Computed values

Formula, System, Functional, Remark, Result
non-crystalline In-Zn oxide of metal composition In:Zn = 5:1, "Zn atom (neighbours O at 1.93, 2.02 and 2.08 Å; H at 1.73 Å; nearest metal In at 3.09 Å; 1.73 Å from the defect) at an O vacancy holding one H (charge +1; as H on metal; the missing O was bonded to 2 In and 2 Zn; nearest metals Zn at 1.9 Å, In at 2.2 Å, In at 2.3 Å, Zn at 2.7 Å and In at 3.8 Å)", r2SCAN ΔSCF, "not checked against measurements; a learned potential made the glass; without the cell's charged background, about 0.2 eV higher per unit of positive charge", core-level Zn 2p binding-energy shift (relative to its element's mean in the defect-free film) 0.30 eV
"rearranged form of bare monoclinic HfO2(001), then modified (O replaced by 2 Cl: 5.7 per nm²)", "recoil ejection of HfCl from the surface, kick along the outward normal to the group HfCl as a whole, which has 2 Hf-O and 3 Hf-Cl bonds to the surface and whose Hf lies 2.26 Å below the highest atom, 1.06 nm² cell at 0 K", HSE06 on r2SCAN geometries, not checked against measurements, frozen-atom removal energy (to take neutral HfCl far away with every atom frozen) 17.64 eV
N penetration into stepped Rh(211), "the most weakly bound atom of an adsorbed layer of 5.6 N atoms/nm² (4 per cell), with the others left on the surface, from its most stable site up to 2.15 Å deep to that 2.15 to 4.3 Å deep", BEEF-vdW on rescaled rev-vdW-DF2 geometries, "not checked against measurements; not the effective barrier, as the route passes a lower minimum that would trap the atom", energy of the saddle point relative to the starting site (without zero-point energy) 1.89 eV
"loss of one H atom from adsorbed Hf(NH3)I2 to the Hf/N-terminated HfN(100) surface, leaving Hf(NH2)I2* and H*", -, rev-vdW-DF2, "the barrier may be too low, as DFT didn't follow the whole path", N-H distance in the transition state (breaking bond) 1.37 Å; magnitude of the transition state's imaginary frequency (rigid slab) 1284 cm-1; net Bader charge on the adsorbate in the transition state -0.38 e; zero-point correction to the forward barrier -0.19 eV